Computed values

compound	system	method	remark	log10[uptake rate on W(110) / uptake rate on HfO$_{2}$] at 150 °C	log10[uptake rate on W(110) / uptake rate on HfO$_{2}$] at 250 °C	log10[uptake rate on W(110) / uptake rate on HfO$_{2}$] at 350 °C
W(110) (clean) vs. a-HfO$_{2}$ (6.7 OH nm⁻²)	initial uptake of tetrakis(dimethylamido)hafnium after the inhibitor 1,3-dimethylimidazol-2-ylidene (100 Pa; a full layer wherever it stays), gas-phase precursor at a pressure of 10 Pa	transition-state theory on rev-vdW-DF2//r²SCAN+rVV10 (no better than guessing on published processes)	this method missed its lab check on sticking probabilities; first steps on ideal surfaces, not a film's selectivity; one patch of a glass that a learned potential made; this approach missed its lab check on selectivity; uptake on W(110) is rough	-22.6	-20.3	-18.6